Simulation summary

r2SCAN+rVV10 predicts that cubic CsH(100) covered by trigonal CaMg2N2(0001) has a separation work of 0.327 J/m2, a shortest interatomic distance across the interface of 2.20 Å and an interfacial dipole shift of 1.79 eV.